Heusler ScPd₂Sn in No. 225 by r2SCAN => nearest neighbours (Pd–Sn) 2.83 Å, nearest neighbours (Sc–Pd) 2.83 Å
TlV₃S₅ in No. 12 by r2SCAN => nearest neighbours (V–S) 2.29 Å, nearest neighbours (Tl–S) 3.07 Å
Ca₃CdCl₈ in No. 166 by r²SCAN+rVV10 => nearest neighbours (Cd–Cl) 2.66 Å, nearest neighbours (Ca–Cl) 2.71 Å
La6Co3Ga in P21/m by r2SCAN => nearest neighbours (La–Co) 2.58 Å, nearest neighbours (La–Ga) 3.19 Å
Cs₂NaV₃F₁₂ in No. 148 by r²SCAN+U => nearest neighbours (V–F) 1.88 Å, nearest neighbours (Na–F) 2.29 Å, nearest neighbours (Cs–F) 3.08 Å
Sc₃NbMn₈ in No. 1 by r2SCAN => nearest neighbours (Mn–Mn) 2.49 Å, nearest neighbours (Nb–Mn) 2.88 Å, nearest neighbours (Sc–Mn) 2.93 Å
LaMg₁₀Ag₂ in No. 69 by r2SCAN => nearest neighbours (Ag–Ag) 2.85 Å, nearest neighbours (Mg–Mg) 2.85 Å, nearest neighbours (Mg–Ag) 2.86 Å, nearest neighbours (La–Mg) 3.55 Å
CaHf₁₅O₃₁ in No. 1 by r2SCAN => nearest neighbours (Hf–O) 1.97 Å, nearest neighbours (Ca–O) 2.21 Å
KBaHgBi in No. 216 by r²SCAN+rVV10 => nearest neighbours (Ba–Hg) 3.61 Å, nearest neighbours (K–Bi) 3.61 Å, nearest neighbours (K–Hg) 3.61 Å
ScPdAg in No. 63 by r2SCAN => nearest neighbours (Sc–Pd) 2.70 Å, nearest neighbours (Pd–Ag) 2.90 Å
SrLa₂Sn₉ in No. 123 by r2SCAN => nearest neighbours (La–Sn) 3.39 Å, nearest neighbours (Sn–Sn) 3.39 Å, nearest neighbours (Sr–Sn) 3.39 Å
ScMgCu₄Zn₂ in No. 123 by r2SCAN => nearest neighbours (Cu–Zn) 2.61 Å, nearest neighbours (Mg–Cu) 2.61 Å, nearest neighbours (Sc–Cu) 2.66 Å